First-principles data

Formula & Symmetry & Case & Functional & Remark & Result \\
\hline
2×1-reconstructed Si(100) slab with both atoms of every dimer singly H-terminated & - & Ni atom (in C5H7NiO2; bonded to 2 O, and to 2 Si of the surface) of the adsorbed product of the step Si-H* + Ni(acac)2 → Si-Ni(acac)* + Hacac, coverage 0.85 per nm² & PBEsol ΔSCF on r2SCAN+rVV10 geometries & not checked against measurements; the product may have lower forms; less sure for a transition metal in a compound & core-level Ni 2p3/2 binding-energy shift (relative to Ni bonded to 4 O in gaseous Ni(acac)2) -2.38 eV \\
α-cristobalite SiO$_{2}$(101) with 4.9 Q³ silanols/nm² & - & C atom (in C8H17FeN2; bonded to 3 H and C; C-C 1.50 Å) of the adsorbed product of the step O-H* + Fe(iPr-amd)2 → O-Fe(iPr-amd)* + HiPr-amd (iPr-amd = N,N'-diisopropylacetamidinato), coverage 0.61 per nm² & r2SCAN on r2SCAN+rVV10 geometries & the product may have lower forms & Bader charge of C (ground state) -0.03 e \\
gaseous ScH2(NH2) & - & name: amidodihydridoscandium & binary-encounter-Bethe (BEB) theory on G0W0 levels//ωB97X-D3(BJ) & not checked against measurements & total electron-impact ionization cross section at 70 eV 8.08 Å²; total electron-impact ionization cross section at 100 eV 7.72 Å²; total electron-impact ionization cross section at 200 eV 6.03 Å²; total electron-impact ionization cross section at 500 eV 3.52 Å²; total electron-impact ionization cross section at 1000 eV 2.13 Å² \\
regular Si-O bond near the interface of SiO$_{2}$-covered Si$_{0.5}$Ge$_{0.5}$(001) strained to the Si lattice constant & - & 0.8 Å into the amorphous SiO2 from interface 1, total charge 0, reaction: among the atoms of Si-O + H2O, a step that breaks O-H and forms Si-O, Si-O and O-H & r2SCAN+rVV10 & one path at one site in one model; a more direct path may be much lower; not checked against measurements & energy of the transition state relative to the neutral site alone and H2O in the gas 1.67 eV \\
trimolybdenum silicide & Pm-3n & freestanding (100) thin film (t = 1.16 nm), 9 atomic layers, both faces Mo/Si-terminated & PBEsol on rescaled r2SCAN geometries & not checked against measurements & excess energy over the bulk crystal (0 K, surplus atoms referred to diamond Si) 0.388 eV/atom; excess energy per nominal surface area (0 K, surplus atoms referred to diamond Si) 2.50 J/m² \\
a free-standing (001) film of 6 cation layers cut from antipolar orthorhombic (Pbca) Hf0.5Zr0.5O2 & - & indexed on a 10.0 × 5.2 × 5.1 Å cell, Hf and Zr in alternate planes, bare, doped with 2 Y for Hf and 1 O vacancy per 53 Å² cell, dopants in the outermost cation layer & LDA on r2SCAN+rVV10 geometries & the same calculation in r2SCAN+rVV10 missed its lab check; includes a lasting rearrangement of the host; includes a rearrangement of a face with the dopants in the middle & segregation energy from the film's middle (negative if favorable) -0.690 eV per Y \\
H abstraction from adsorbed AlH$_{2}$(N(CH$_{3}$)$_{2}$), giving AlH(N(CH$_{3}$)$_{2}$)* + H*, on Al-terminated NiAl(100) & - & - & rev-vdW-DF2 & this method missed its lab check & activation barrier from the adsorbed reactant 0.40 eV; energy of the transition state relative to the gas-phase reactant -2.70 eV \\
chlorinated α-Al$_{2}$O$_{3}$(0001) (5.1 nm⁻² terminal Cl, 5.1 nm⁻² μ-OH) & - & reaction O-H* + Ta(NMe2)5 → O-Ta(NMe2)4* + HNMe2 (first ligand exchange), 1.37 nm² cell & ωB97M-V//r2SCAN+rVV10 & not checked against measurements; other bonds change too & reaction energy (from the separated reactants to the separated products) -0.47 eV; reaction energy (from the separated reactants to the adsorbed products, before desorption) -1.05 eV; desorption energy of the gaseous product 0.58 eV \\
monoclinic hafnium(IV) oxide & P2$_{1}$/c & barium dopant on a hafnium site paired with an oxygen-site vacancy (Ba$_\text{Hf}$–V$_\text{O}$), charge +1, spin 1/2, on the O site with 3 Hf at a mean 2.08 Å, about C1 symmetry, nucleus: O with 3 Hf at 2.05 to 2.18 Å and 1 O at 2.31 Å, 2.31 Å from the atom with the most spin & DFT-HSE06 & this charge is never the stable one & isotropic ¹⁷O hyperfine coupling a -40.3 MHz; axial ¹⁷O hyperfine coupling b (A∥ = a + 2b) -38.4 MHz; quadrupole coupling eQVzz/h of ¹⁷O -3.25 MHz; field-gradient asymmetry η 0.39; net spin on the atom (in its Voronoi cell) 0.231 electrons; net s spin on the atom (in its PAW sphere) 0.007 electrons \\
aqueous HF-assisted H$_{2}$O$_{2}$ oxidation of the Si-H bond of Si(GeH$_{3}$)$_{3}$-H, a cluster model for SiGe & - & 3 further explicit waters, etchant at 1 mol/L, its parts already together, one-step oxidation & PBE0-D3(BJ)/SMD//B3LYP-D4 & this method missed its lab check; the change with temperature is unreliable & log10 of the Eyring rate per bond in s⁻¹ (80 °C, 1 mol/L of preassociated etchant) -8.1 \\
an N vacancy near the interface of pseudomorphic Al0.25Ga0.75N on GaN(0001) & - & 6.0 Å into the Al0.25Ga0.75N from interface 1, the Ga face, (0001), of GaN against Al0.25Ga0.75N, total charge +1, reaction: the N vacancy + H2 → 2 H on its cations & r2SCAN + harmonic transition-state theory & one path at one site in one model; the H2 is bound to the site; only H's modes are counted; no tunnelling; not checked against measurements & kinetic isotope effect on the reverse rate, hydrogen over deuterium (at 125 °C) 1.8; kinetic isotope effect on the reverse rate, hydrogen over deuterium (at 400 °C) 1.5 \\
pristine Ni(111) & - & ordered monolayer of the thiol C12H26S (R-SH → RS* + ½ H2, R = dodecyl), 3.85 molecules per nm², 1 per cell & rev-vdW-DF2 & this kind of calculation missed its lab check & monolayer thickness (from the uncoated surface's top atom to the molecules', not counting H) 12.2 Å \\
WF$_{6}$* on rutile GeO$_{2}$(110) fluorinated with 5.6 on-top and 5.6 bridging F per nm² & - & coverage 0.93 per nm², intact & r2SCAN+rVV10 & - & shortest nonbonded distance from adsorbate W to surface F 3.50 Å; largest change in W-F bond length on adsorption 0.006 Å \\
amorphous In$_{2}$O$_{3}$ & - & O atom (bonded to 4 In; 2.62 Å from the defect) at an O vacancy holding one H (charge +1; as H on metal; the missing O was bonded to 4 In; nearest metals In at 2.1 Å, In at 2.1 Å, In at 2.4 Å, In at 2.5 Å and In at 3.5 Å) & DFT-r2SCAN & such values missed their lab check; a learned potential made the glass; the sign means little, as η is near 1 & quadrupole coupling C_Q of ¹⁷O -1.80 MHz; field-gradient asymmetry η 0.95 \\
hydroxylated rutile SnO$_{2}$(110) with 4.7 terminal OH and 4.7 μ-OH per nm² & - & reaction OH* + HCOOH → O2CH* + H2O (surface group's replacement), 1.29 nm² cell & r2SCAN+rVV10 & sensitive to the slab's thickness & zero-point correction to the activation barrier (from the adsorbed state) -0.02 eV; zero-point correction to the transition-state energy (relative to the separated reactants) -0.01 eV; zero-point correction to the adsorption energy before reaction 0.01 eV; zero-point correction to the reaction energy (from the separated reactants to the separated products) -0.09 eV \\
single Au adatom on bare CoSi2(111), ending in a Si-Co-Si trilayer & - & - & r2SCAN+rVV10 & this method missed its lab check on barriers; a lower route may have been missed & hopping diffusion barrier in the easiest direction 0.563 eV \\